DFT results

At the r²SCAN+rVV10 level, the (100) surface of Cs4KBi4 (C2/m) shows a surface energy per unit area of 0.20 J m⁻².

At the r2SCAN level, PbIn2O5 (Cmcm) shows an incompressibility of 140 GPa.

According to r2SCAN, TcRu (P-6m2) has a net magnetization of 0.00 μB/atom.

At the r²SCAN+rVV10 level, PrAgAsP (Pnma, No. 62) shows a formation energy per atom of -0.91 eV atom⁻¹.

At the r2SCAN level, MnZr3(P2O7)4 (P1, No. 1) (remark: the magnetic order is undecided) shows a net magnetization of 0.07 μB/atom.

According to r²SCAN+rVV10, EuGe2-type barium disilicide has a formation energy per atom of -0.46 eV atom⁻¹. Experimentally, BaSi2 (Pnma) has a formation enthalpy of -36.6 kcal/mol (298 K).

At the r2SCAN level, PdTe5 (001) (P2/m, No. 10) shows a WF of 4.59 eV.

At the r2SCAN level, ZrCoBC (112) (P4/nmm, No. 129) shows a surface energy per unit area of 2.47 J m⁻².

According to r2SCAN, cubic pyrochlore yttrium pyrogermanate (211) (remark: a learned potential puts a cut that couldn't be used 0.36 J/m² lower) has a CBM depth below vacuum (semi-local functional) of 2.77 eV and an IE (semilocal DFT) of 6.87 eV.

According to PBE0, RbClF (I4/mmm, No. 139) has a calculated Eg of 5.54 eV.

According to r2SCAN, Zn2SnGeAs4 (I-4, No. 82) has a net magnetization of 0.00 μB/atom.

According to r2SCAN, Y3Sc2Sb3 (P6_3/mcm, No. 193) has an elongation of the crystal's equilibrium form of 1.17, an equilibrium morphology flatness of 1, a surface area fraction of the dominant form on the equilibrium crystal shape of 58 %, a mean surface energy of the equilibrium morphology of 0.92 J m⁻², a nanoparticle formation energy (size 5 nm) of -0.876 eV atom⁻¹ and a sphericity of the Wulff shape of 0.93.

At the r2SCAN level, Ga2Al2GeO8 (C2/m) shows a formation energy per atom of -2.49 eV atom⁻¹.

At the r2SCAN level, Hf7RhPd16Sn8 (Fm-3m) shows a mean atomic volume of 17.4 Å^3/atom.

At the r²SCAN, quasi-harmonic to first order level, LuNbC2 (R-3m, No. 166) shows a direction-averaged linear expansion coefficient αL(300 K) computed with the r2SCAN functional of 8.0 ppm/K, a r²SCAN mean coefficient of linear thermal expansion (CLTE) between 300 and 1000 K of 9.1 ppm/K, a mode-averaged Grüneisen parameter at 300 K calculated with the r²SCAN functional of 2.04 and a thermal pressure coefficient αK_T at 300 K calculated with r²SCAN of 5.18 MPa/K.

According to r2SCAN, MgCu2Ge2 (001) (I4/mmm, No. 139) has a surface energy per unit area of 0.86 J m⁻².